Computed values

We ran MACE-MPA-0+D3(BJ) (machine-learned potential) on CuAsSe2 [Pnma] (remark: without LO-TO splitting) and found that its top zone-centre optical mode is 240 cm-1. When the (311) surface plane of cubic barium boride (BaB6) [Pm-3m, No. 221] (3.8 Å thick film) is calculated with HSE12s, the IP is 3.4 eV. When a (111) film of V (about 8 Å thick) is calculated with DFT (PBEsol), the work function is 3.8 eV. When an atomically thin sheet of rhombohedral indium(II) telluride (InTe) [R-3m, No. 166] (1 monolayer) is calculated with rVV10, the IP is 5.5 eV. When a P atom occupying a S lattice site (PS) in tetragonal In2S2Se [I4_1md, No. 109] (substitution level 1/16) is calculated with DFT (PBEsol), the substitution energy E_sub is 2.2 eV. We ran vdW-DF2 on In substituting for Pb (site 2 of 2) in PbO [P212121] (1 in 16) and found that its total magnetic moment per cell is 1 μ_B and its largest on-site spin moment is 0.422 μ_B. When a (10-10) slab of CoSn (~10 Å thick, outermost Sn replaced by Pb) is calculated with PBEsol+DMFT, the calculated energy gap is 0.0 eV. When tetragonal RhZnBi4 [P4/mmm, No. 123] is calculated with r2SCAN meta-GGA, the bulk modulus B is 69 GPa. When the (010) surface plane of monoclinic Sr3Cd2P4 [C2/m, No. 12] (6.4 Å thick film) is calculated with DFT-LDA (remark: doubtful: the cells may differ in a second way, such as a distortion that only some of them made, so their differences needn't come from the stated change), the IP is 3.0 eV. When Ag substituting for Pd in Be12Pd [I4/mmm] (1 in 4) is calculated with r2SCAN meta-GGA, the electronic density of states near the Fermi level (within about 0.4 eV) is 0.173 states/eV per atom. We ran HSE12s on the (10-10) surface plane of hexagonal La3Ir2PtSn3 [P-62m, No. 189] (6.5 Å thick film) and found that its calculated energy gap is 0.0 eV. When the (10-10) surface plane of hexagonal Pd6Sb2P [P-62m, No. 189] (18.0 Å thick film) is calculated with HSEsol, the work function is 4.8 eV. When a S atom occupying an O lattice site (SO) (site 5 of 8) in triclinic SrUSe2O8 [P-1, No. 2] (substitution level 1/16) is calculated with HSE06 hybrid DFT, the calculated largest gap near EF is 3.540 eV and the calculated energy gap between occupied and unoccupied states is 3.540 eV. We ran DFT (PBEsol) on tetragonal IrRhCoAl3 [P4mm, No. 99] and found that its volume per atom is 13 Å³/atom. When trigonal Sc2Zn2O5 [P-3m1, No. 164] is calculated with rigid-ion Morse (force field) (remark: without LO-TO splitting), the top zone-centre optical mode is 805 cm-1. We ran SevenNet-l3i5 (machine-learned potential) on a Mg atom occupying a Ti lattice site (MgTi) in rhombohedral Ti2NbTa2C5 [R-3m, No. 166] (substitution level 1/8) and found that its substitution energy E_sub is 3.3 eV.